ordered CuBr0.5I0.5, freestanding sheet by MS2 (remark: doubtful) => electron affinity χ 3.26 eV
antimony sulfide, freestanding sheet by GGA-PBEsol (remark: doubtful: the cells may differ in a second way, such as a distortion that only some of them made, so their differences needn't come from the stated change) => electron affinity χ 4.40 eV
InSiTe3, freestanding sheet by HSE => electron affinity χ 4.22 eV
Sb2SeS2, freestanding sheet, +1.5% in-plane biaxial strain by r²SCAN => electron affinity χ 4.35 eV
Sn3TiSe8, freestanding sheet, in-plane uniaxial ε = -0.75%, ⊥ shortest lattice translation by r²SCAN => electron affinity χ 5.86 eV
Sn2HfSe6, freestanding sheet by r2SCAN+rVV10 => electron affinity χ 5.59 eV
yttrium(III) iodide, freestanding sheet by EV93 => electron affinity χ 3.25 eV
platinum(IV) oxide, freestanding sheet, using the SnO2 cell parameters by DFT-LDA => electron affinity χ 5.66 eV
PbFI, freestanding sheet, in-plane uniaxial ε = +1%, ⊥ shortest lattice translation by DFT-LDA => electron affinity χ 4.55 eV
magnesium iodide, freestanding sheet by DFT-LDA => electron affinity χ 2.95 eV
Pb5CdO6, freestanding sheet, using the CdSn5O6 cell parameters by DFT-LDA (remark: doubtful) => electron affinity χ 2.35 eV
zirconium(IV) sulfide, freestanding sheet by HSE => electron affinity χ 4.98 eV
NpSO5, freestanding sheet, +2.4% in-plane biaxial strain by HISS => electron affinity χ 4.93 eV
ordered GeSe0.5Te0.5, freestanding sheet, +0.75% in-plane biaxial strain by GGA-PBEsol (remark: doubtful) => electron affinity χ 3.65 eV
ordered W0.5Mo0.5O3, freestanding sheet by DFT-LDA (remark: doubtful) => electron affinity χ 6.97 eV
ordered MoSSe0.5Te0.5, freestanding sheet by HSEsol (remark: doubtful) => electron affinity χ 4.37 eV